Simulation summary

When Mg2GePbP4 (I-4, no. 82) is calculated with r2SCAN meta-GGA, the atomic volume is 24.1 Å3/atom.